Formula  System  Method  Remark  Result
SiO₂(101) (α-cristobalite, single SiOH: 4.9 nm⁻²)  C atom (bonded to 3 H and Ga; one of 2 alike) of intact adsorbed GaMe2(OiPr), adsorbate coverage of 0.61 per nm²  r²SCAN on r²SCAN+rVV10 geometries  -  Bader charge of C (ground state) -0.33 e; Bader charge of C (with the core hole, counting its charge) -1.23 e; adsorbate's gain of Bader electrons with the core hole (which overstates the charge transfer) 0.07; range of the initial-state C 1s shifts over the like atoms (highest less lowest) 0.17 eV
amorphous In-Zn oxide (In:Zn = 1:2)  In atom (neighbours O at 2.04, 2.09, 2.09, 2.21 and 2.26 Å; nearest metal Zn at 2.94 Å; 2.78 Å from the defect) at interstitial H (charge +1; as a hydroxyl; nearest metals Zn at 2.3 Å, Zn at 2.4 Å, Zn at 2.5 Å, In at 2.6 Å and Zn at 2.7 Å)  HSE06 on r²SCAN geometries  such values missed their lab check, which had only other elements; a learned potential made the glass; includes a lasting rearrangement of the glass; the sign means little, as η is near 1  quadrupole coupling C_Q of ¹¹⁵In 246 MHz; field-gradient asymmetry η 0.98
the aqueous conversion of [Sn(C2H4NO2)2(OH)2] (distorted octahedral, singlet, ligand bound by 2 amine N and 2 carboxyl O) to [Sn(C2H4NO2)(C2H5NO2)(OH)3] (octahedral, singlet, ligand bound by 1 amine N and 2 carboxyl O, protonated at amine N)  balanced by liquid water; ligand, in any protonation state: glycinate  LC-ωPBE-D3(BJ)/SMD//B3LYP-D4 with no outer waters  not checked against measurements  standard Gibbs energy change at 25 °C 30.7 kJ/mol
amorphous mixed oxide of indium, gallium and zinc in the atomic proportions 1:4:1  O atom (bonded to 2 Ga and 1 Zn at 1.86 to 2.00 Å), defect-free, melt-quenched sample 6  r²SCAN with semicore states  such values missed their lab check; a learned potential made the glass  quadrupole coupling C_Q of ¹⁷O 4.99 MHz
Ga on As's site near the interface of pseudomorphic In0.5Ga0.5As on InP(001)  9.6 Å into the In0.5Ga0.5As from interface 2, at a site bonded to 2 Ga + 2 In  TASK  one site in one model; the same calculation in HSE06 missed its lab check  transition level above valence band of In0.5Ga0.5As (0/-1) 0.35 eV; transition level above valence band of In0.5Ga0.5As (-1/-2) 0.75 eV
reaction 3 Al(CH3CH(CH2)CH3)3(g) + Ni(CH2CHCH2)2(g) → NiAl(s) + 2 Al(CH3CH(CH2)CH3)2(CH2CHCH2)(g) + 5 CH3C(CH2)CH3(g) + 5/2 H2(g)  -  r²SCAN+rVV10//rev-vdW-DF2  this method missed its lab check, putting depositions too far uphill  electronic reaction energy 1.69 eV; reaction free energy with each gas at 1 bar (200 °C) -2.88 eV; reaction free energy with each gas at 1 bar (300 °C) -3.70 eV; reaction free energy with each gas at 1 bar (400 °C) -4.52 eV
adsorption of WF₆ on fluorinated wurtzite ZnO(0001) carrying 5.6 bridging F per square nanometre  coverage 0.92 per nm², reacted: split into WF5 (on O and Zn) and F (on Zn), 1 W-F bond opened  ωB97M-V//r²SCAN+rVV10  not checked against measurements; the slab has an unscreened polarization field; other products may be lower  reactive adsorption energy from the gas (negative if exothermic) -2.05 eV
indium zinc oxide (amorphous, 1 In per 5 Zn)  O atom (neighbours Zn at 1.90 Å (which has 4 O), Zn at 1.92 Å (4 O), Zn at 2.00 Å (3 O), Zn at 2.00 Å (4 O); 2.61 Å from the defect) at an O vacancy (charge 0; the missing O was bonded to 4 Zn; nearest metals Zn at 1.6 Å, Zn at 1.7 Å, Zn at 1.8 Å, Zn at 2.5 Å and In at 3.0 Å)  r²SCAN ΔSCF  not checked against measurements; a learned potential made the glass; it may ionize in a larger cell  core-level O 1s binding-energy shift (relative to its element's mean in the defect-free film) 0.16 eV